Relaxed structures from a DFT study of Be on Ga's site at the Ga core of the 30° Shockley partial in GaSb (F-43m)

They can include metastable forms and reference structures, such as a clean host or a free molecule. Learned potentials proposed many of the starting structures, and made any amorphous part.

The defect in the dipole's cell (BeGa287Sb288, charge -1), relaxed in r2SCAN:
576
Lattice="23.1983 -21.2788 1.0439 21.9976 21.2788 -0.9209 0 0 17.3492" pbc="T T T"
Sb 13.516 10.186 -0.389
Ga 31.079 11.06 -0.312
Sb 18.607 6.64 -0.197
Sb 26.134 6.619 -0.163
Ga 21.12 7.512 -0.162
Ga 28.632 7.497 -0.219
Sb 21.088 10.168 -0.176
Sb 28.595 10.15 -0.226
Ga 23.596 11.045 -0.17
Ga 16.043 11.061 -0.249
Sb 16.068 13.724 -0.22
Ga 26.094 14.587 -0.164
Sb 23.713 3.082 -0.077
Ga 18.675 3.986 -0.126
Ga 26.21 3.965 -0.101
Sb 23.594 13.702 -0.133
Ga 18.592 14.6 -0.144
Sb 26.12 17.243 -0.084
Sb 18.655 17.257 -0.056
Ga 21.177 18.154 -0.027
Sb 14.02 -0.481 0.149
Ga 23.834 0.429 0.054
Ga 16.463 0.452 0.058
Ga 14.037 -3.144 0.305
Ga 29.07 -3.091 0.268
Sb 31.693 -7.495 0.432
Sb 34.229 -3.863 0.44
Ga 11.611 -6.83 0.501
Ga 34.209 -6.545 0.534
Sb 11.629 -4.215 0.509
Sb 9.08 -7.586 0.641
Ga 6.608 -3.132 0.773
Ga 36.769 -2.977 0.93
Sb 6.649 -0.453 0.934
Ga 4.211 0.481 1.047
Sb 44.592 -0.458 1.181
Ga 42.113 0.442 1.246
Sb 4.564 3.123 1.305
Sb 36.821 -0.336 1.423
Ga 7.12 3.992 1.374
Sb 7.178 6.654 1.478
Ga 37.272 4.028 1.63
Sb 37.344 6.672 1.66
Ga 9.715 7.507 1.69
Sb 12.36 3.047 1.831
Ga 32.368 7.556 1.799
Sb 32.343 10.196 1.827
Ga 12.255 11.109 1.752
Sb 34.833 3.073 1.854
Ga 14.867 3.98 1.948
Sb 14.812 6.64 1.862
Sb 29.893 6.625 1.938
Sb 17.311 10.181 1.934
Sb 10.367 -0.674 2.004
Ga 29.965 3.966 2.007
Sb 22.377 6.624 2.016
Ga 17.331 7.522 1.956
Ga 24.881 7.501 2.007
Sb 24.845 10.155 1.995
Ga 27.345 11.033 1.951
Ga 19.829 11.056 1.99
Sb 19.84 13.714 2.028
Sb 27.333 13.686 1.985
Ga 22.351 14.597 2.047
Sb 19.945 3.092 2.067
Sb 27.473 3.084 2.068
Ga 22.449 3.97 2.079
Sb 22.4 17.254 2.135
Ga 24.907 18.151 2.113
Sb 25.137 -0.455 2.212
Sb 32.681 -0.352 2.171
Ga 20.1 0.443 2.242
Ga 27.633 0.429 2.172
Ga 22.759 -17.267 2.349
Sb 17.611 -0.449 2.288
Ga 12.736 0.439 2.262
Sb 20.258 -18.169 2.384
Sb 22.83 -14.611 2.43
Ga 25.34 -13.722 2.441
Ga 22.828 -6.642 2.439
Sb 22.771 -3.988 2.369
Ga 17.755 -3.103 2.395
Ga 25.275 -3.107 2.373
Ga 17.835 -13.722 2.496
Sb 17.848 -11.069 2.521
Sb 25.369 -11.063 2.472
Ga 20.345 -10.182 2.473
Ga 27.885 -10.177 2.518
Sb 20.327 -7.527 2.455
Sb 27.884 -7.517 2.492
Ga 15.314 -6.663 2.536
Sb 15.273 -4.008 2.482
Sb 30.374 -3.954 2.475
Ga 32.877 -2.984 2.528
Be 34.814 0.714 2.485
Ga 30.401 -6.615 2.573
Ga 10.337 -3.264 2.615
Sb 32.941 -11.091 2.684
Ga 12.85 -10.225 2.662
Sb 12.835 -7.582 2.694
Sb 35.475 -7.491 2.738
Ga 7.827 -6.717 2.827
Sb 7.842 -4.073 2.887
Ga 38.007 -6.636 2.978
Ga 8.11 0.454 2.993
Sb 38.057 -3.976 3.061
Ga 40.605 -3.121 3.165
Sb 3.047 -0.458 3.22
Ga 0.572 0.454 3.286
Sb 40.865 -0.466 3.391
Ga 38.386 0.386 3.485
Sb 8.431 3.07 3.529
Sb 38.532 3.08 3.733
Ga 36.108 7.552 3.845
Ga 10.998 3.889 3.922
Sb 10.995 6.58 3.892
Sb 13.516 10.187 3.949
Ga 33.653 4.14 3.974
Sb 33.595 6.753 3.972
Ga 13.515 7.508 4.004
Ga 31.098 11.048 4.022
Sb 18.6 6.632 4.142
Ga 28.642 7.51 4.111
Sb 28.601 10.163 4.109
Ga 16.039 11.071 4.089
Sb 16.056 13.737 4.12
Sb 16.152 3.092 4.161
Sb 31.221 3.085 4.163
Ga 18.668 3.976 4.215
Ga 26.213 3.965 4.23
Sb 26.146 6.621 4.171
Ga 21.114 7.509 4.176
Sb 21.088 10.166 4.16
Ga 23.597 11.048 4.167
Sb 23.605 13.706 4.202
Ga 18.582 14.602 4.2
Ga 26.109 14.593 4.172
Sb 26.157 17.253 4.249
Ga 31.32 0.399 4.312
Sb 23.718 3.086 4.257
Sb 18.635 17.259 4.294
Ga 21.154 18.153 4.317
Sb 28.835 -0.451 4.387
Sb 21.397 -0.45 4.397
Ga 16.295 0.447 4.427
Ga 23.885 0.434 4.373
Sb 23.995 -18.161 4.511
Ga 26.516 -17.26 4.526
Ga 21.511 -3.103 4.528
Sb 13.793 -0.475 4.544
Ga 19.009 -17.277 4.571
Sb 19.079 -14.618 4.644
Sb 26.593 -14.603 4.613
Ga 21.577 -13.726 4.607
Sb 21.597 -11.068 4.638
Ga 24.102 -10.182 4.636
Sb 24.089 -7.526 4.617
Ga 19.075 -6.645 4.626
Ga 26.6 -6.646 4.644
Sb 19.019 -3.992 4.561
Sb 26.548 -3.992 4.565
Ga 14.01 -3.125 4.646
Ga 29.056 -3.094 4.604
Ga 29.116 -13.72 4.679
Sb 29.156 -11.056 4.701
Ga 16.603 -10.185 4.7
Sb 16.583 -7.535 4.69
Sb 14.119 -11.092 4.795
Ga 31.681 -10.168 4.823
Sb 31.7 -7.492 4.766
Ga 11.548 -6.654 4.848
Sb 34.249 -3.864 4.761
Ga 34.219 -6.544 4.866
Sb 11.523 -3.982 4.862
Ga 34.884 0.701 4.855
Sb 9.074 -7.58 4.979
Ga 6.668 -3.144 5.104
Ga 36.82 -3.052 5.238
Sb 6.915 -0.477 5.211
Ga 4.414 0.453 5.337
Sb 44.499 -0.457 5.551
Ga 42.015 0.445 5.626
Sb 4.592 3.112 5.631
Sb 37.134 -0.437 5.671
Ga 7.134 3.984 5.693
Sb 7.19 6.649 5.802
Ga 37.318 4.046 5.911
Sb 37.359 6.686 5.99
Ga 9.722 7.507 6.02
Sb 34.872 3.131 6.06
Ga 12.255 11.11 6.088
Sb 12.321 3.029 6.188
Sb 14.799 6.623 6.205
Ga 32.364 7.558 6.175
Sb 32.343 10.198 6.184
Ga 14.848 3.956 6.293
Ga 29.949 3.978 6.302
Sb 29.885 6.634 6.277
Ga 17.322 7.512 6.293
Ga 24.884 7.5 6.338
Sb 17.308 10.173 6.267
Sb 24.844 10.154 6.331
Ga 19.827 11.049 6.325
Ga 27.344 11.029 6.29
Sb 27.328 13.68 6.329
Sb 32.814 -0.344 6.411
Sb 19.951 3.093 6.402
Sb 27.464 3.085 6.407
Ga 22.453 3.97 6.414
Sb 22.38 6.624 6.35
Sb 19.844 13.707 6.36
Ga 22.355 14.595 6.379
Ga 24.917 18.157 6.436
Ga 20.127 0.443 6.538
Ga 27.591 0.43 6.544
Sb 22.41 17.253 6.46
Sb 17.645 -0.454 6.559
Sb 25.107 -0.457 6.575
Sb 20.241 -18.168 6.725
Ga 22.748 -17.267 6.692
Sb 22.769 -3.988 6.712
Ga 17.757 -3.107 6.719
Ga 25.271 -3.108 6.713
Sb 22.823 -14.61 6.769
Ga 17.847 -13.711 6.826
Ga 25.333 -13.716 6.78
Sb 25.367 -11.059 6.809
Ga 20.349 -10.177 6.813
Sb 20.326 -7.524 6.799
Sb 27.888 -7.514 6.827
Ga 22.827 -6.642 6.78
Sb 15.277 -4.012 6.802
Sb 30.384 -3.95 6.803
Ga 32.892 -2.977 6.838
Ga 12.568 0.423 6.763
Sb 17.852 -11.06 6.861
Ga 27.884 -10.174 6.858
Ga 15.32 -6.667 6.861
Ga 30.407 -6.613 6.905
Sb 32.943 -11.092 7.019
Ga 12.85 -10.229 6.962
Sb 12.839 -7.587 6.959
Sb 35.471 -7.491 7.077
Ga 10.307 -3.259 7.141
Ga 7.821 -6.728 7.172
Ga 38 -6.636 7.332
Sb 7.818 -4.087 7.261
Sb 38.041 -3.974 7.431
Ga 40.584 -3.11 7.516
Sb 3.102 -0.451 7.479
Ga 7.937 0.48 7.5
Ga 0.623 0.456 7.56
Sb 10.29 -0.667 7.753
Sb 40.752 -0.447 7.792
Ga 38.255 0.479 7.916
Sb 8.392 3.093 7.886
Sb 38.501 3.139 8.078
Sb 10.983 6.586 8.234
Ga 36.108 7.557 8.178
Ga 10.976 3.9 8.271
Ga 33.657 3.986 8.271
Sb 33.628 6.649 8.301
Ga 13.509 7.509 8.342
Sb 13.516 10.186 8.285
Sb 28.595 10.151 8.449
Ga 16.043 11.061 8.425
Ga 31.08 11.057 8.36
Ga 31.423 0.465 8.531
Sb 16.171 3.09 8.497
Sb 31.183 3.112 8.482
Ga 18.675 3.986 8.549
Sb 18.607 6.64 8.477
Sb 26.135 6.619 8.511
Ga 21.12 7.512 8.512
Ga 28.631 7.499 8.453
Sb 21.088 10.168 8.498
Ga 23.596 11.045 8.504
Sb 16.068 13.724 8.453
Sb 23.594 13.703 8.542
Ga 18.592 14.6 8.53
Ga 26.094 14.586 8.511
Sb 23.713 3.083 8.597
Ga 26.209 3.965 8.569
Sb 26.12 17.243 8.59
Sb 18.656 17.257 8.617
Ga 21.178 18.154 8.648
Sb 21.345 -0.45 8.746
Sb 28.922 -0.445 8.688
Ga 23.837 0.43 8.724
Ga 16.463 0.452 8.733
Sb 24.007 -18.161 8.838
Sb 14.02 -0.481 8.825
Ga 19.007 -17.273 8.915
Ga 26.527 -17.263 8.851
Sb 26.598 -14.606 8.941
Ga 21.574 -13.725 8.947
Sb 19.004 -3.988 8.901
Sb 26.557 -3.985 8.9
Ga 21.498 -3.103 8.867
Ga 29.07 -3.094 8.933
Sb 19.074 -14.614 8.984
Ga 29.123 -13.732 9.009
Sb 21.6 -11.067 8.976
Sb 29.157 -11.065 9.036
Ga 16.592 -10.189 9.039
Ga 24.106 -10.18 8.975
Sb 16.566 -7.535 9.031
Sb 24.096 -7.524 8.954
Ga 19.061 -6.643 8.966
Ga 26.607 -6.641 8.979
Ga 14.037 -3.144 8.979
Sb 14.095 -11.071 9.133
Sb 31.692 -7.497 9.105
Sb 34.223 -3.868 9.098
Ga 31.68 -10.174 9.159
Ga 11.611 -6.83 9.176
Ga 34.211 -6.551 9.206
Sb 11.629 -4.216 9.184
Sb 9.081 -7.588 9.315
Ga 6.608 -3.132 9.448
Ga 36.77 -3.032 9.6
Sb 6.648 -0.453 9.609
Ga 4.21 0.48 9.721
Sb 44.591 -0.458 9.855
Ga 42.112 0.444 9.915
Sb 4.564 3.122 9.98
Ga 7.119 3.991 10.049
Sb 36.932 -0.388 10.077
Sb 7.178 6.653 10.152
Ga 37.314 4.045 10.295
Sb 37.352 6.687 10.332
Ga 9.714 7.506 10.365
Ga 12.256 11.105 10.426
Sb 12.36 3.047 10.505
Sb 34.828 3.214 10.497
Sb 14.812 6.64 10.536
Ga 32.368 7.553 10.469
Sb 32.344 10.194 10.501
Ga 14.867 3.98 10.623
Sb 29.892 6.628 10.612
Ga 17.331 7.521 10.631
Sb 17.311 10.181 10.609
Ga 27.345 11.033 10.627
Sb 10.367 -0.674 10.679
Sb 19.945 3.092 10.742
Sb 27.47 3.085 10.742
Ga 29.959 3.97 10.677
Sb 22.378 6.624 10.691
Ga 24.882 7.5 10.681
Sb 24.846 10.155 10.669
Ga 19.829 11.056 10.664
Sb 19.84 13.714 10.703
Sb 27.333 13.685 10.66
Ga 22.351 14.597 10.722
Sb 32.517 -0.434 10.806
Ga 27.632 0.43 10.842
Ga 22.449 3.969 10.754
Sb 22.4 17.254 10.81
Ga 24.907 18.151 10.787
Sb 25.137 -0.455 10.886
Ga 12.735 0.439 10.937
Ga 20.102 0.443 10.917
Ga 22.759 -17.268 11.023
Sb 22.772 -3.987 11.044
Ga 25.275 -3.107 11.048
Sb 17.613 -0.449 10.963
Sb 20.257 -18.168 11.055
Sb 22.829 -14.612 11.104
Ga 25.339 -13.725 11.115
Sb 25.367 -11.067 11.146
Ga 20.348 -10.178 11.147
Sb 20.328 -7.525 11.13
Ga 22.829 -6.641 11.113
Sb 30.355 -3.976 11.149
Ga 17.755 -3.103 11.07
Ga 17.844 -13.714 11.169
Sb 17.851 -11.062 11.195
Ga 27.882 -10.184 11.193
Sb 27.877 -7.525 11.166
Ga 15.314 -6.663 11.211
Ga 30.393 -6.634 11.247
Sb 15.274 -4.008 11.157
Ga 32.868 -3.049 11.202
Ga 12.851 -10.227 11.336
Ga 10.337 -3.264 11.29
Ga 34.81 0.703 11.342
Sb 32.94 -11.093 11.358
Sb 12.836 -7.583 11.369
Sb 35.476 -7.495 11.412
Ga 7.829 -6.719 11.502
Sb 7.843 -4.074 11.562
Ga 38.009 -6.647 11.656
Sb 38.061 -3.987 11.744
Ga 8.11 0.454 11.668
Ga 40.61 -3.125 11.841
Sb 3.046 -0.458 11.895
Ga 0.57 0.454 11.961
Sb 40.886 -0.471 12.073
Ga 38.416 0.39 12.179
Sb 8.431 3.07 12.203
Sb 38.535 3.082 12.41
Ga 36.113 7.55 12.524
Ga 10.998 3.888 12.597
Sb 10.994 6.579 12.567
Sb 13.516 10.186 12.625
Ga 33.632 4.161 12.666
Sb 33.591 6.77 12.655
Ga 13.515 7.507 12.679
Ga 31.099 11.045 12.698
Sb 16.152 3.092 12.835
Sb 31.212 3.087 12.836
Sb 18.6 6.632 12.816
Sb 26.147 6.62 12.847
Ga 28.643 7.509 12.789
Sb 21.089 10.166 12.835
Sb 28.602 10.162 12.785
Ga 23.597 11.048 12.841
Ga 16.039 11.069 12.765
Sb 16.057 13.735 12.8
Ga 26.109 14.593 12.847
Sb 23.719 3.086 12.933
Ga 18.668 3.976 12.89
Ga 26.214 3.964 12.908
Ga 21.114 7.509 12.851
Sb 23.605 13.706 12.877
Ga 18.583 14.601 12.875
Sb 26.157 17.253 12.924
Ga 31.286 0.404 12.995
Sb 18.635 17.258 12.972
Ga 21.155 18.153 12.993
Sb 28.812 -0.455 13.07
Sb 21.399 -0.45 13.072
Ga 16.295 0.447 13.101
Ga 23.888 0.434 13.05
Sb 23.993 -18.161 13.186
Ga 19.016 -17.277 13.246
Ga 26.515 -17.261 13.201
Sb 19.019 -3.992 13.236
Sb 26.546 -3.994 13.241
Ga 21.511 -3.103 13.203
Sb 13.793 -0.475 13.218
Sb 19.08 -14.618 13.319
Sb 26.592 -14.604 13.288
Ga 21.578 -13.727 13.282
Sb 21.597 -11.068 13.313
Ga 24.102 -10.183 13.311
Sb 24.088 -7.527 13.292
Ga 19.076 -6.645 13.301
Ga 26.599 -6.649 13.32
Ga 14.01 -3.126 13.32
Ga 29.055 -3.1 13.283
Ga 29.116 -13.722 13.354
Sb 29.155 -11.058 13.376
Ga 16.604 -10.185 13.376
Sb 16.583 -7.535 13.365
Sb 31.698 -7.497 13.443
Sb 34.245 -3.875 13.443
Sb 14.12 -11.093 13.471
Ga 31.681 -10.173 13.499
Ga 11.548 -6.655 13.523
Ga 34.219 -6.557 13.543
Sb 11.524 -3.983 13.536
Sb 9.075 -7.583 13.654
Ga 6.668 -3.144 13.778
Ga 36.816 -3.074 13.921
Sb 6.915 -0.477 13.885
Ga 34.899 0.697 13.856
Ga 4.414 0.453 14.011
Sb 44.501 -0.457 14.23
Ga 42.018 0.446 14.315
Sb 4.592 3.112 14.306
Sb 37.186 -0.46 14.373
Ga 7.134 3.984 14.367
Sb 7.189 6.648 14.477
Ga 37.342 4.045 14.603
Sb 37.362 6.686 14.671
Ga 9.721 7.506 14.696
Sb 34.87 3.195 14.765
Ga 12.255 11.109 14.764
Sb 12.321 3.029 14.862
Sb 14.799 6.623 14.879
Ga 32.362 7.557 14.866
Sb 17.308 10.172 14.943
Sb 32.343 10.198 14.864
Ga 14.848 3.956 14.968
Ga 29.953 3.972 14.993
Sb 22.38 6.624 15.025
Sb 29.886 6.629 14.954
Ga 17.322 7.511 14.968
Ga 24.884 7.499 15.014
Sb 24.844 10.153 15.005
Ga 19.827 11.049 15
Ga 27.344 11.028 14.966
Sb 19.844 13.707 15.035
Sb 27.328 13.68 15.004
Sb 32.748 -0.37 15.106
Sb 19.951 3.093 15.077
Sb 27.465 3.084 15.085
Ga 22.453 3.97 15.09
Ga 22.356 14.595 15.053
Sb 22.41 17.253 15.135
Ga 24.917 18.157 15.11
Sb 17.646 -0.454 15.233
Ga 20.127 0.443 15.213
Ga 27.59 0.43 15.237
Sb 25.106 -0.457 15.256
Sb 20.24 -18.167 15.404
Ga 22.748 -17.267 15.367
Sb 22.823 -14.61 15.445
Sb 22.768 -3.989 15.387
Ga 17.757 -3.107 15.393
Ga 25.271 -3.109 15.39
Ga 12.568 0.423 15.438
Ga 17.85 -13.711 15.503
Ga 25.333 -13.716 15.455
Sb 17.853 -11.06 15.536
Sb 25.367 -11.059 15.484
Ga 20.349 -10.178 15.488
Ga 27.884 -10.175 15.533
Sb 20.326 -7.524 15.474
Sb 27.887 -7.514 15.503
Ga 15.32 -6.667 15.536
Ga 22.827 -6.643 15.456
Sb 15.277 -4.013 15.476
Sb 30.381 -3.952 15.484
Ga 32.899 -3.006 15.532
Ga 12.85 -10.23 15.638
Sb 12.839 -7.588 15.633
Ga 30.407 -6.616 15.582
Sb 32.942 -11.093 15.695
Sb 35.47 -7.492 15.757
Ga 7.821 -6.728 15.846
Ga 10.307 -3.26 15.815
Sb 7.818 -4.088 15.935
Ga 38 -6.635 16.01
Sb 38.036 -3.973 16.122
Ga 40.581 -3.11 16.194
Sb 3.104 -0.451 16.154
Ga 0.626 0.456 16.238
Ga 7.937 0.48 16.174
Sb 10.29 -0.667 16.427
Sb 40.747 -0.448 16.476
Sb 8.392 3.093 16.56
Ga 38.246 0.463 16.665
Sb 38.501 3.129 16.774
Ga 10.976 3.9 16.946
Sb 10.984 6.586 16.909
Ga 36.107 7.557 16.861
Ga 33.675 3.977 17.031
Sb 33.631 6.641 16.987
Ga 13.509 7.509 17.017
Sb 16.171 3.09 17.171
Sb 31.194 3.102 17.165
Ga 31.445 0.453 17.301
Sb 21.343 -0.451 17.422
Sb 28.934 -0.443 17.374
Sb 24.007 -18.161 17.514
Ga 26.527 -17.263 17.525
Ga 21.498 -3.103 17.542
Ga 19.004 -17.275 17.595
Sb 26.598 -14.605 17.616
Ga 21.573 -13.726 17.623
Sb 24.097 -7.524 17.629
Ga 19.06 -6.644 17.641
Sb 19.004 -3.989 17.576
Sb 26.558 -3.984 17.576
Sb 19.074 -14.616 17.661
Ga 29.124 -13.731 17.684
Sb 21.6 -11.068 17.652
Sb 29.157 -11.064 17.711
Ga 16.591 -10.19 17.715
Ga 24.106 -10.18 17.651
Sb 16.566 -7.536 17.706
Ga 26.607 -6.64 17.656
Sb 14.095 -11.071 17.808
Ga 31.68 -10.172 17.835
